Calculated properties

When CuTa2W5 in Pm is calculated with r²SCAN, the mass per unit volume is 17.51 g cm⁻³, the nearest-neighbor distance averaged over all atoms is 2.718 Å, the unit-cell edge length a is 5.490 Å, the b lattice parameter is 4.485 Å, the c is 5.502 Å and the ∠(a, c) of the conventional cell is 109.8 deg.

We ran r²SCAN on U2W in I4/mmm and found that its mass per unit volume is 19.35 g cm⁻³, its nearest-neighbor distance averaged over all atoms is 2.838 Å, its unit-cell edge length a is 3.423 Å, its c is 9.667 Å and its average of the 14 shortest interatomic distances from the W site is 3.125 Å.

When Ru2CoAl in P4/mmm is calculated with r²SCAN, the mass per unit volume is 9.232 g cm⁻³, the nearest-neighbor distance averaged over all atoms is 2.562 Å, the unit-cell edge length a is 4.180 Å, the c is 2.965 Å and the average of the 8 shortest interatomic distances from the Co site is 2.562 Å.

When Cu2Pd6Ca3Ba in R3m is calculated with r²SCAN, the mass per unit volume is 7.469 g cm⁻³, the nearest-neighbor distance averaged over all atoms is 2.770 Å, the unit-cell edge length a is 5.582 Å, the c is 25.29 Å and the average of the 12 shortest interatomic distances from the Pd site is 2.957 Å.

We ran r²SCAN on ZrGeO4 (zirconium germanate) in P-4m2 and found that its mass per unit volume is 5.910 g cm⁻³, its nearest-neighbor distance averaged over all atoms is 1.943 Å, its unit-cell edge length a is 3.432 Å, its c is 5.437 Å and its average of the 4 shortest interatomic distances from the Zr site is 1.979 Å.

We ran PBEsol on Pb4Cd3S3Se4 in R3m and found that its mass per unit volume is 7.652 g cm⁻³, its nearest-neighbor distance averaged over all atoms is 2.866 Å, its unit-cell edge length a is 4.102 Å, its c is 70.52 Å and its average of the 6 shortest interatomic distances from the Cd site is 2.787 Å.

We ran PBEsol on Ni2In5 in C2/m and found that its mass per unit volume is 8.202 g cm⁻³, its nearest-neighbor distance averaged over all atoms is 2.749 Å, its unit-cell edge length a is 5.593 Å, its b lattice parameter is 3.153 Å, its c is 16.08 Å and its ∠(a, c) of the conventional cell is 99.02 deg.

We ran PBEsol on CoTi in Pm-3m (-1% (110) biaxial strain) and found that its mass per unit volume is 7.044 g cm⁻³, its nearest-neighbor distance averaged over all atoms is 2.521 Å, its d_min(Co–first shell) is 2.521 Å, its distance from Co to its farthest first-shell neighbor is 2.556 Å and its ε_zz (z normal to the (110) plane) is 1.083 %.

We ran r²SCAN on Zr6RuIn2 in P-62m and found that its mass per unit volume is 7.380 g cm⁻³, its nearest-neighbor distance averaged over all atoms is 2.876 Å, its unit-cell edge length a is 8.187 Å, its c is 3.403 Å and its average of the 9 shortest interatomic distances from the In site is 3.072 Å.

When Sc4BiTeSeS in P2/m is calculated with r²SCAN, the mass per unit volume is 5.808 g cm⁻³, the nearest-neighbor distance averaged over all atoms is 2.718 Å, the unit-cell edge length a is 6.866 Å, the b lattice parameter is 3.944 Å, the c is 7.004 Å and the ∠(a, c) of the conventional cell is 109.0 deg.

We ran PBEsol on Al2LaScO6 in P-3m1 and found that its mass per unit volume is 4.707 g cm⁻³, its nearest-neighbor distance averaged over all atoms is 1.932 Å, its unit-cell edge length a is 3.446 Å, its c is 11.45 Å and its average of the 6 shortest interatomic distances from the La site is 2.336 Å.

When Au4CdCa3Ba3 in Cm is calculated with PBEsol, the mass per unit volume is 7.129 g cm⁻³, the nearest-neighbor distance averaged over all atoms is 3.073 Å, the unit-cell edge length a is 18.82 Å, the b lattice parameter is 4.428 Å, the c is 9.026 Å and the ∠(a, c) of the conventional cell is 117.4 deg.

When Cd5CaSe6 in C2/m is calculated with r²SCAN, the mass per unit volume is 6.312 g cm⁻³, the nearest-neighbor distance averaged over all atoms is 2.812 Å, the unit-cell edge length a is 7.020 Å, the b lattice parameter is 12.17 Å, the c is 7.022 Å and the ∠(a, c) of the conventional cell is 109.3 deg.

We ran PBEsol on CaPt2AlGa in P4/nmm and found that its mass per unit volume is 9.614 g cm⁻³, its nearest-neighbor distance averaged over all atoms is 2.639 Å, its unit-cell edge length a is 4.068 Å, its c is 11.00 Å and its average of the 5 shortest interatomic distances from the Ga site is 2.520 Å.

When Ni2LaS4 in I4_1/a (↑↓↑↓ spin stacking of (110) planes) is calculated with PBEsol, the mass per unit volume is 5.099 g cm⁻³ and the nearest-neighbor distance averaged over all atoms is 2.280 Å.

When Co2Nb5 in I4/mmm is calculated with r²SCAN, the mass per unit volume is 8.754 g cm⁻³, the nearest-neighbor distance averaged over all atoms is 2.660 Å, the unit-cell edge length a is 3.218 Å, the c is 21.34 Å and the average of the 14 shortest interatomic distances from the Co site is 2.818 Å.

When TaTiLuO6 in P-31c is calculated with HSE06, the mass per unit volume is 7.579 g cm⁻³, the nearest-neighbor distance averaged over all atoms is 1.993 Å, the unit-cell edge length a is 5.146 Å, the c is 9.549 Å and the average of the 6 shortest interatomic distances from the Lu site is 2.269 Å.

When Al4AsP3S8Se8 in C2 is calculated with r²SCAN, the mass per unit volume is 3.208 g cm⁻³, the nearest-neighbor distance averaged over all atoms is 2.171 Å, the unit-cell edge length a is 18.04 Å, the b lattice parameter is 9.019 Å, the c is 8.165 Å and the ∠(a, c) of the conventional cell is 114.9 deg.

When HfTiO4 in Pm is calculated with PBEsol, the mass per unit volume is 7.901 g cm⁻³, the nearest-neighbor distance averaged over all atoms is 2.000 Å, the unit-cell edge length a is 3.739 Å, the b lattice parameter is 3.268 Å, the c is 4.995 Å and the ∠(a, c) of the conventional cell is 90.02 deg. In the lab, HfTiO4 (Pbcn) shows a density of 7.21 g/cm³.

We ran r²SCAN on ZnSn2PbS4 in P2/m and found that its mass per unit volume is 5.742 g cm⁻³, its nearest-neighbor distance averaged over all atoms is 2.720 Å, its unit-cell edge length a is 6.862 Å, its b lattice parameter is 4.061 Å, its c is 6.999 Å and its ∠(a, c) of the conventional cell is 108.9 deg.

When Rh5Cu2 in Immm is calculated with r²SCAN, the mass per unit volume is 11.54 g cm⁻³, the nearest-neighbor distance averaged over all atoms is 2.628 Å, the unit-cell edge length a is 2.685 Å, the b lattice parameter is 3.725 Å, the c is 18.47 Å and the average of the 12 shortest interatomic distances from the Rh site is 2.653 Å.

When Ni5Rh3 in I-4m2 is calculated with PBEsol, the mass per unit volume is 10.71 g cm⁻³, the nearest-neighbor distance averaged over all atoms is 2.516 Å, the unit-cell edge length a is 3.587 Å, the c is 14.51 Å and the average of the 12 shortest interatomic distances from the Ni site is 2.542 Å.

When Nb6AlPb in Pm-3 is calculated with r²SCAN, the mass per unit volume is 8.997 g cm⁻³, the nearest-neighbor distance averaged over all atoms is 2.627 Å, the unit-cell edge length a is 5.267 Å and the average of the 12 shortest interatomic distances from the Pb site is 2.970 Å.

We ran r²SCAN on ZrTaTi6 in Amm2 and found that its mass per unit volume is 6.425 g cm⁻³, its nearest-neighbor distance averaged over all atoms is 2.839 Å, its unit-cell edge length a is 4.612 Å, its b lattice parameter is 6.262 Å, its c is 10.01 Å and its Ti-site bond distance averaged over the first neighbor shell is 3.047 Å.